DFT results

compound	case	theory	remark	oxygen-17 quadrupolar coupling C_Q [MHz]
amorphous InGaZnO4 (cooled at 270 K/ps)	O atom (bonded to 1 In, 1 Ga and 1 Zn; 3.43 Å from the defect) at an O vacancy holding one H (charge +1; as H on metal; the missing O was bonded to 1 In, 1 Ga and 2 Zn; nearest metals Ga at 1.9 Å, Zn at 2.0 Å, In at 2.1 Å, Zn at 2.6 Å and Ga at 3.5 Å)	LAK on r2SCAN geometries	such values missed their lab check; a learned potential made the glass	5.24